Within r²SCAN, an O atom (bonded to 1 Ga and 2 Zn; 3.63 Å from the defect) at interstitial H (charge +1; as a hydroxyl; nearest metals Zn at 2.4 Å, Zn at 2.5 Å, Zn at 2.6 Å, In at 2.7 Å and Zn at 2.9 Å) in am-InGaZnO4 (remark: not checked against measurements; a learned potential made the glass; includes a lasting rearrangement of the glass; without the cell's charged background, about 0.2 eV higher per unit of positive charge; with the core hole its sign may differ) is found to have an initial-state O 1s core-level binding energy shift relative to the O average in the defect-free film of -0.53 eV and an initial-state O 1s core-level binding energy shift relative to the same atom in the defect-free structure of -0.04 eV.